YRh2Cu3 in P6/mmm by r²SCAN => interband ε2 (0.5 eV) 93, interband ε2 (0.75 eV) 54, interband ε2 (1 eV) 33, interband ε2 (1.25 eV) 28, interband ε2 (1.5 eV) 28, interband ε2 (2 eV) 20
Y5NiAg4 in P4/mmm by r²SCAN => interband ε2 (3 eV) 6.1, interband ε2 (5 eV) 6.3